Within rev-vdW-DF2//r2SCAN+rVV10, Cl2 at the mono-H-terminated Si(111) surface, one H per topmost Si (adsorbed as the whole molecule, 0.87 per square nanometre) (remark: not checked against measurements; at best metastable, as a reacted form is lower in r2SCAN+rVV10) is found to have an adsorption energy, negative when adsorption is favourable of -0.25 eV.
Within r2SCAN+rVV10, CoCp2 adsorbed on α-cristobalite SiO2(101) with 4.9 Si-CH3 per nm² (adsorbed as the whole molecule, 0.61 per square nanometre) (remark: not checked against measurements) is found to have an adsorption energy, negative when adsorption is favourable of -0.53 eV.
SF4 adsorbed on fluorinated α-Al2O3(0001), with 15.3 bridging F per nm² (coverage 0.73 per nm², intact) was studied in HSE06-D3//r2SCAN+rVV10 (remark: not checked against measurements), where its adsorption energy, negative when adsorption is favourable equals -0.27 eV.
fluorinated m-HfO2(-111) (18.3 F/nm²) with adsorbed BF3 (adsorbed as the whole molecule, 0.76 per square nanometre) was studied in ωB97M-V//r2SCAN+rVV10 (remark: not checked against measurements; the surface is metastable, as it has a lower form; a bond of the surface opens), where its adsorption energy, negative when adsorption is favourable equals -0.63 eV.